Computed values

gaseous As(OEt), name: ethoxoarsenic | binary-encounter-Bethe (BEB) theory on Hartree-Fock orbitals with an ωB97M-V threshold (remark: not checked against measurements) | total electron ionization cross section at 70 eV: 10.5 Å² | total electron ionization cross section at 100 eV: 10.1 Å² | total electron ionization cross section at 200 eV: 8.01 Å² | total electron ionization cross section at 500 eV: 4.69 Å² | total electron ionization cross section at 1000 eV: 2.84 Å²